Simulation summary

Compound & Space group & Method & Result \\
\hline
AsCd$_2$Cl & P3m1 & PBE & bulk modulus 25 GPa \\
GaN$_3$ScY & Imm2 & PET-OMat-S (machine-learned potential) & formation energy -1.16 eV per atom \\
GeSi$_{10}$Sn & Cm & HSE06 & theoretical band gap 0.76 eV \\
As$_6$GaIn$_5$ & P31m & mBJ & electron effective mass 0.05 electron masses \\